DFT results

| crystal | space group | case | functional | result |
|---|---|---|---|---|
| Sc3Cu2Li | #123 | fixed Sc3Cu2Zn cell | HSE | elastic stiffness c33 79.57 GPa; elastic stiffness c44 36.35 GPa; Poisson's ratio (Hill) 0.302; aggregate compressional wave velocity VP 5.169 km s⁻¹; speed of sound (shear waves, polycrystal) 2.752 km s⁻¹; θD from the mean sound velocity 349.9 K |
| Co8Cu | #139 | - | GGA-PBEsol | mean atomic volume 10.5 Å^3/atom |